Ti2AlN [P63/mmc], averaged over orientations, single crystal with fully diffuse surfaces by RPBE + a Boltzmann size-effect model (remark: not checked against measurements; its bulk resistivity comes from a calculation that missed its lab check) -> ρ(295 K) of a square wire, w = h = 5 nm 49.8 micro-ohm cm, ρ(295 K) of a square wire, w = h = 10 nm 34.8 micro-ohm cm, ρ(295 K) of a square wire, w = h = 20 nm 27.3 micro-ohm cm, ρ(295 K) of a square wire, w = h = 50 nm 23.1 micro-ohm cm
Pt2Mo-type VNi2 [Immm], (001) top surface, current in that plane and perpendicular to [100], single crystal with fully diffuse surfaces by r2SCAN + a Boltzmann size-effect model (remark: not checked against measurements; its bulk resistivity comes from a calculation that missed its lab check) -> ρ(295 K) of a square wire, w = h = 5 nm 27.8 micro-ohm cm, ρ(295 K) of a square wire, w = h = 10 nm 20.5 micro-ohm cm, ρ(295 K) of a square wire, w = h = 20 nm 16.9 micro-ohm cm
Ti2InC [P63/mmc], (10-10) top surface, current in that plane and perpendicular to [-12-10], single crystal with fully diffuse surfaces by r2SCAN + a Boltzmann size-effect model (remark: not checked against measurements; its bulk resistivity comes from a calculation that missed its lab check) -> ρ(295 K) of a square wire, w = h = 5 nm 132 micro-ohm cm, ρ(295 K) of a square wire, w = h = 10 nm 94.8 micro-ohm cm, ρ(295 K) of a square wire, w = h = 20 nm 71.7 micro-ohm cm
hcp Pb, averaged over orientations, single crystal with fully diffuse surfaces by PBEsol + a Boltzmann size-effect model (remark: not checked against measurements; the phonons aren't converged; the lattice has imaginary phonons at 295 K in one or more functionals) -> ρ(295 K) of a square wire, w = h = 5 nm 31.5 micro-ohm cm, ρ(295 K) of a square wire, w = h = 10 nm 22.8 micro-ohm cm, ρ(295 K) of a square wire, w = h = 20 nm 18.5 micro-ohm cm, ρ(295 K) of a square wire, w = h = 50 nm 16.1 micro-ohm cm
NiZnSb [F-43m], (111) top surface, current in that plane and perpendicular to [10-1], single crystal with fully diffuse surfaces by r2SCAN + a Boltzmann size-effect model (remark: not checked against measurements; its bulk resistivity comes from a calculation that missed its lab check) -> ρ(295 K) of a square wire, w = h = 5 nm 27.2 micro-ohm cm, ρ(295 K) of a square wire, w = h = 10 nm 17.3 micro-ohm cm, ρ(295 K) of a square wire, w = h = 20 nm 12.3 micro-ohm cm
MoIr3 [P63/mmc], (10-11) top surface, current along [-12-10], single crystal with fully diffuse surfaces by r2SCAN + a Boltzmann size-effect model (remark: not checked against measurements; its bulk resistivity comes from a calculation that missed its lab check) -> ρ(295 K) of a square wire, w = h = 5 nm 31.8 micro-ohm cm, ρ(295 K) of a square wire, w = h = 10 nm 23.4 micro-ohm cm, ρ(295 K) of a square wire, w = h = 20 nm 19.1 micro-ohm cm
A15 Mo3Si [Pm-3n], averaged over orientations, single crystal with fully diffuse surfaces by r2SCAN + a Boltzmann size-effect model (remark: not checked against measurements; its bulk resistivity comes from a calculation that missed its lab check) -> ρ(295 K) of a square wire, w = h = 5 nm 31.4 micro-ohm cm, ρ(295 K) of a square wire, w = h = 10 nm 21.9 micro-ohm cm, ρ(295 K) of a square wire, w = h = 20 nm 17.2 micro-ohm cm, ρ(295 K) of a square wire, w = h = 50 nm 14.6 micro-ohm cm
Y2Rh3Ge [R-3m], (10-11) top surface, current along [01-1-1], single crystal with fully diffuse surfaces by r2SCAN + a Boltzmann size-effect model (remark: not checked against measurements; its bulk resistivity comes from a calculation that missed its lab check) -> ρ(295 K) of a square wire, w = h = 5 nm 51.0 micro-ohm cm, ρ(295 K) of a square wire, w = h = 10 nm 38.4 micro-ohm cm, ρ(295 K) of a square wire, w = h = 20 nm 31.9 micro-ohm cm
tetragonal WSi2, (001) top surface, current along [100], single crystal with fully diffuse surfaces by r2SCAN + a Boltzmann size-effect model (remark: not checked against measurements; its bulk resistivity comes from a calculation that missed its lab check) -> ρ(295 K) of a square wire, w = h = 5 nm 91.4 micro-ohm cm, ρ(295 K) of a square wire, w = h = 10 nm 54.0 micro-ohm cm, ρ(295 K) of a square wire, w = h = 20 nm 34.0 micro-ohm cm
LaOs2Si2 [I4/mmm], averaged over orientations, single crystal with fully diffuse surfaces by r2SCAN + a Boltzmann size-effect model (remark: not checked against measurements; its bulk resistivity comes from a calculation that missed its lab check) -> ρ(295 K) of a square wire, w = h = 5 nm 59.8 micro-ohm cm, ρ(295 K) of a square wire, w = h = 10 nm 40.3 micro-ohm cm, ρ(295 K) of a square wire, w = h = 20 nm 30.5 micro-ohm cm, ρ(295 K) of a square wire, w = h = 50 nm 25.0 micro-ohm cm
beta-ZrSi [Cmcm], (111) top surface, current along [1-10], single crystal with fully diffuse surfaces by r2SCAN + a Boltzmann size-effect model (remark: not checked against measurements; its bulk resistivity comes from a calculation that missed its lab check) -> ρ(295 K) of a square wire, w = h = 5 nm 55.8 micro-ohm cm, ρ(295 K) of a square wire, w = h = 10 nm 35.0 micro-ohm cm, ρ(295 K) of a square wire, w = h = 20 nm 24.4 micro-ohm cm
CaAg2Ge2 [I4/mmm], (111) top surface, current in that plane and perpendicular to [1-10], single crystal with fully diffuse surfaces by r2SCAN + a Boltzmann size-effect model (remark: not checked against measurements; its bulk resistivity comes from a calculation that missed its lab check) -> ρ(295 K) of a square wire, w = h = 5 nm 31.1 micro-ohm cm, ρ(295 K) of a square wire, w = h = 10 nm 19.8 micro-ohm cm, ρ(295 K) of a square wire, w = h = 20 nm 14.2 micro-ohm cm